At the r²SCAN level, tungsten substituting for germanium in ilmenite-type magnesium metagermanate (1 in 8) (remark: doubtful) shows a largest spin moment on one atom of 1.045 μB.

At the r2SCAN+SOC level, the La3Sn2Zn2 (100) surface (Immm) (8.9 Å film) (remark: doubtful: it includes the strain energy of another functional's geometry) shows a surface energy of 1.1 J/m2.

At the r2SCAN+D3(BJ) level, Pt2S3Se2TaTe (Cm) shows a mean distance from Se to its 3 nearest neighbours of 2.539 Å and a mean distance from S to its 3 nearest neighbours of 2.473 Å.

At the rMS-RPBEl level, a neutral Pt-on-S antisite (site 2 of 6) in Sn3PtS6Se2 (P3m1) (36-atom cell) shows a computed widest gap near the Fermi level of 0.933 eV and a computed gap between filled and empty levels of 0.933 eV.

According to BEEF-vdW, the (010) surface of NbMo5 (C2/m) (8.9 Å film) (remark: doubtful: it includes the strain energy of another functional's geometry) has a surface energy of 2.8 J/m2.

According to PBEsol+DMFT, Co4PdNi (P-6m2) has a largest lasting moment of a d shell in the paramagnet of 1.036 μB, a largest instantaneous moment of a d shell of 1.696 μB and a mass enhancement of the quasiparticles of 2.400.

At the HISS level, the B3NTi3 (001) surface (Cmcm) (6.0 Å film) (remark: doubtful: it includes the strain energy of another functional's geometry) shows a surface energy of 3.7 J/m2.

According to r²SCAN, Ba3MnO6Sb2 (P-3m1) has an energy of formation of -2.2 eV/atom.